DFT results

Q: What does r²SCAN give for monoclinic BaSr4N2Te2 in C2/m?
A: The average volume per atom is 31.7 A^3/atom.